Calculated properties

1. gaseous Bi(NH2)3, name: triamidobismuth: binary-encounter-Bethe (BEB) theory on G0W0 levels//ωB97X-D3(BJ) (remark: not checked against measurements) electron energy at the peak of the ionization cross section 69 eV